Simulation summary

| Compound | Symmetry | Case | Functional | Result |
|---|---|---|---|---|
| YAgS2 | P2/m, no. 10 | - | r2SCAN | min. optical phonon freq. at Γ (imag. as negative) 28.89 1/cm; average ε∞ 6.182; isotropically averaged refractive index n(λ → ∞) 2.486 |
| Zr2GaN | R-3m, no. 166 | - | PBEsol | min. optical phonon freq. at Γ (imag. as negative) 122.7 1/cm; ρph(300 K) in the ab plane 28.02 micro-ohm cm; c-axis resistivity due to electron-phonon scattering at room temperature 30.91 micro-ohm cm; e-ph coupling constant 0.430; mean free path of electrons at room temperature 6.486 nm |
| Ta2Nb2CN | P3m1, no. 156 | - | PET-MAD-S 1.6 (machine-learned potential) | min. optical phonon freq. at Γ (imag. as negative) 46.47 1/cm |
| TaSe2 | R-3m, no. 166 | shear strain of +1.12% between the [1-100] and [11-20] directions | r2SCAN+D3(BJ) | min. optical phonon freq. at Γ (imag. as negative) 151.3 1/cm |
| In3AlAs2Sb2 | P3m1 | +2% uniaxial strain along [0001], other dimensions held | GAM | min. optical phonon freq. at Γ (imag. as negative) 33.19 1/cm |
| Ta2CrIr | P4/mmm, no. 123 | at a pressure of 4 GPa | MACE-MPA-0 (machine-learned potential) | min. optical phonon freq. at Γ (imag. as negative) 88.84 1/cm |
| InGaO3 II | - | shear strain of +1.5% between the [0001] and [11-20] directions | PBEsol | min. optical phonon freq. at Γ (imag. as negative) 82.69 1/cm; average ε∞ 4.607; isotropically averaged refractive index n(λ → ∞) 2.146 |
| Tl2MnCl5Br | I4mm, no. 107 | - | HSE06 | min. optical phonon freq. at Γ (imag. as negative) 17.82 1/cm |